## (100) NiFe surface (space group C2/m), film thickness 8.1 Å
MACE-MPA-0 (machine-learned potential) results
surface energy per unit area: 2.2 J m-2

## SiGe5N8 (space group Cc)
MACE-MPA-0 (machine-learned potential) results
bulk elastic modulus: 162 GPa

## Li2AgSb (space group F-43m)
GGA-PBEsol results
calculated energy band gap: 0.2 eV

## hexagonal NbB2
DFT-LDA results
density of states within about 0.2 eV of the Fermi energy: 0.343 states/eV per atom
mean Fermi velocity ⟨vF⟩: 8.162 10⁵ m/s

## HfPtSe3Te (space group Pm), free-standing 2D crystal, 2 monolayers
r²SCAN+D3(BJ) results
cleavage energy Ecl: 0.4 J m-2

## (11-20) SrCa4S5 surface (space group R-3m), film thickness 4.0 Å
GGA-PBEsol results
average nearest-neighbour interatomic distance: 2.651 Å
separation of the film's two opposite outermost atomic planes: 2.041 Å
min. internuclear distance: 2.634 Å

## rutile VO2 (space group P42/mnm), (100) surface, 11.3 Å film
GGA-PBEsol results
density of states within about 0.2 eV of the Fermi energy: 0.472 states/eV per atom
spin polarization ratio near the Fermi energy: 79.62 %
largest atomic spin magnetic moment: 0.975 Bohr magnetons

## SiO2 (space group P1), neutral Si vacancy defect (Vac_Si) (site 3 of 4), periodic cell with 24 atoms
HSE06@PBE results
calculated largest Eg near the Fermi energy: 3.497 eV
calculated HOMO-LUMO gap: 1.794 eV
total spin moment ms of the cell: 2 Bohr magnetons
largest atomic spin magnetic moment: 0.462 Bohr magnetons
measured: undoped SiO2 (phase not stated): band gap 9.0 eV (300 K)

## (100) In2AsSb surface (space group Pmn2_1), film thickness 9.1 Å
PBE+D4 results
VBM depth below vacuum: 4.7 eV

## MnFe2Pt2Ni7 (space group Pmm2)
MACE-MPA-0 (machine-learned potential) results
bulk elastic modulus: 206 GPa

## (010) orthorhombic LiInSe2 surface, film thickness 12.6 Å
rev-vdW-DF2 results
VBM depth below vacuum: 6.2 eV

## NbMo2 (space group Fmmm), (010) surface, 6.8 Å film
r²SCAN results
density of states within about 0.2 eV of the Fermi energy: 0.963 states/eV per atom